First-principles data

HgSnAs2 (I-42d), temperature: 300, mass of: Hg, mass: 65.4 by Boltzmann equation in r²SCAN+rVV10, with Hg's mass set to 65.4 (remark: without scattering by electrons) → average lattice thermal conductivity at 300 K (BTE, r2SCAN) with the atomic mass of one element changed 1.88 W/(m K), lattice thermal conductivity along the most conductive direction at 300 K (BTE, r2SCAN, atomic mass of one element changed) 1.91 W/(m K), κ_lat along the lowest-conductivity axis (T = 300 K, BTE, r²SCAN, mass of one atomic species changed) 1.86 W/(m K), ratio of maximum to minimum directional lattice thermal conductivity at 300 K from the Boltzmann transport equation with r2SCAN and an altered atomic mass for one element 1.03, isotopically pure average lattice thermal conductivity at 300 K (r2SCAN, BTE, one element's mass changed) 1.88 W/(m K), r2SCAN phonon thermal conductivity in the a direction at 300 K from Boltzmann transport theory with one element's mass artificially altered 1.86 W/(m K)
AgAlTe2 (I-42d), temperature: 300, mass of: Ag, mass: 63.5 by Boltzmann equation in r²SCAN, with Ag's mass set to 63.5 → average lattice thermal conductivity at 300 K (BTE, r2SCAN) with the atomic mass of one element changed 2.35 W/(m K), lattice thermal conductivity along the most conductive direction at 300 K (BTE, r2SCAN, atomic mass of one element changed) 2.43 W/(m K), κ_lat along the lowest-conductivity axis (T = 300 K, BTE, r²SCAN, mass of one atomic species changed) 2.17 W/(m K), ratio of maximum to minimum directional lattice thermal conductivity at 300 K from the Boltzmann transport equation with r2SCAN and an altered atomic mass for one element 1.12, isotopically pure average lattice thermal conductivity at 300 K (r2SCAN, BTE, one element's mass changed) 2.36 W/(m K), average phonon linewidth-to-frequency ratio at 300 K from the r2SCAN Boltzmann transport equation with the mass of one element modified 2.06 %
monoclinic Cu2GeHgS3Se (Cm), temperature: 300, mass of: Hg, mass: 112.4 by Boltzmann equation in r²SCAN, with Hg's mass set to 112.4 → average lattice thermal conductivity at 300 K (BTE, r2SCAN) with the atomic mass of one element changed 2.04 W/(m K), lattice thermal conductivity along the most conductive direction at 300 K (BTE, r2SCAN, atomic mass of one element changed) 2.46 W/(m K), κ_lat along the lowest-conductivity axis (T = 300 K, BTE, r²SCAN, mass of one atomic species changed) 1.39 W/(m K), ratio of maximum to minimum directional lattice thermal conductivity at 300 K from the Boltzmann transport equation with r2SCAN and an altered atomic mass for one element 1.77, isotopically pure average lattice thermal conductivity at 300 K (r2SCAN, BTE, one element's mass changed) 2.06 W/(m K), average phonon linewidth-to-frequency ratio at 300 K from the r2SCAN Boltzmann transport equation with the mass of one element modified 3.63 %
Ca2Sn3O8 (C2/m), temperature: 300, mass of: Ca, mass: 87.6 by Boltzmann equation in r²SCAN, with Ca's mass set to 87.6 → average lattice thermal conductivity at 300 K (BTE, r2SCAN) with the atomic mass of one element changed 9.81 W/(m K), lattice thermal conductivity along the most conductive direction at 300 K (BTE, r2SCAN, atomic mass of one element changed) 11.76 W/(m K), κ_lat along the lowest-conductivity axis (T = 300 K, BTE, r²SCAN, mass of one atomic species changed) 7.10 W/(m K), ratio of maximum to minimum directional lattice thermal conductivity at 300 K from the Boltzmann transport equation with r2SCAN and an altered atomic mass for one element 1.66, isotopically pure average lattice thermal conductivity at 300 K (r2SCAN, BTE, one element's mass changed) 9.97 W/(m K), average phonon linewidth-to-frequency ratio at 300 K from the r2SCAN Boltzmann transport equation with the mass of one element modified 1.32 %
monoclinic gadolinium disulfide (P21/c), temperature: 300, mass of: Gd, mass: 32.1 by Boltzmann equation in r²SCAN, with Gd's mass set to 32.1 (remark: without scattering by spins) → average lattice thermal conductivity at 300 K (BTE, r2SCAN) with the atomic mass of one element changed 4.67 W/(m K), lattice thermal conductivity along the most conductive direction at 300 K (BTE, r2SCAN, atomic mass of one element changed) 4.90 W/(m K), κ_lat along the lowest-conductivity axis (T = 300 K, BTE, r²SCAN, mass of one atomic species changed) 4.27 W/(m K), ratio of maximum to minimum directional lattice thermal conductivity at 300 K from the Boltzmann transport equation with r2SCAN and an altered atomic mass for one element 1.15, isotopically pure average lattice thermal conductivity at 300 K (r2SCAN, BTE, one element's mass changed) 4.72 W/(m K), r2SCAN phonon thermal conductivity in the a direction at 300 K from Boltzmann transport theory with one element's mass artificially altered 4.85 W/(m K)
chalcopyrite MgP2Sn, temperature: 300, mass of: Mg, mass: 112.4 by Boltzmann equation in r²SCAN+rVV10, with Mg's mass set to 112.4 → average lattice thermal conductivity at 300 K (BTE, r2SCAN) with the atomic mass of one element changed 24.00 W/(m K), lattice thermal conductivity along the most conductive direction at 300 K (BTE, r2SCAN, atomic mass of one element changed) 25.54 W/(m K), κ_lat along the lowest-conductivity axis (T = 300 K, BTE, r²SCAN, mass of one atomic species changed) 23.23 W/(m K), ratio of maximum to minimum directional lattice thermal conductivity at 300 K from the Boltzmann transport equation with r2SCAN and an altered atomic mass for one element 1.10, isotopically pure average lattice thermal conductivity at 300 K (r2SCAN, BTE, one element's mass changed) 26.64 W/(m K), average phonon linewidth-to-frequency ratio at 300 K from the r2SCAN Boltzmann transport equation with the mass of one element modified 0.40 %
rhombohedral ordered Mg0.8Zn0.2Se (R3m), temperature: 300, grain: 20, mass of: Zn, mass: 112.4 by Boltzmann equation in r²SCAN+rVV10, with Zn's mass set to 112.4 → average lattice thermal conductivity at 300 K (BTE, r2SCAN) with the atomic mass of one element changed 10.04 W/(m K), lattice thermal conductivity along the most conductive direction at 300 K (BTE, r2SCAN, atomic mass of one element changed) 11.90 W/(m K), κ_lat along the lowest-conductivity axis (T = 300 K, BTE, r²SCAN, mass of one atomic species changed) 6.31 W/(m K), ratio of maximum to minimum directional lattice thermal conductivity at 300 K from the Boltzmann transport equation with r2SCAN and an altered atomic mass for one element 1.89, isotopically pure average lattice thermal conductivity at 300 K (r2SCAN, BTE, one element's mass changed) 10.71 W/(m K), average phonon linewidth-to-frequency ratio at 300 K from the r2SCAN Boltzmann transport equation with the mass of one element modified 0.84 %
Li3AsO4 (Pmn21), temperature: 300, mass of: Li, mass: 39.0 by Boltzmann equation in r²SCAN, with Li's mass set to 39 → average lattice thermal conductivity at 300 K (BTE, r2SCAN) with the atomic mass of one element changed 10.44 W/(m K), lattice thermal conductivity along the most conductive direction at 300 K (BTE, r2SCAN, atomic mass of one element changed) 12.44 W/(m K), κ_lat along the lowest-conductivity axis (T = 300 K, BTE, r²SCAN, mass of one atomic species changed) 8.89 W/(m K), ratio of maximum to minimum directional lattice thermal conductivity at 300 K from the Boltzmann transport equation with r2SCAN and an altered atomic mass for one element 1.40, isotopically pure average lattice thermal conductivity at 300 K (r2SCAN, BTE, one element's mass changed) 10.73 W/(m K), average phonon linewidth-to-frequency ratio at 300 K from the r2SCAN Boltzmann transport equation with the mass of one element modified 1.99 %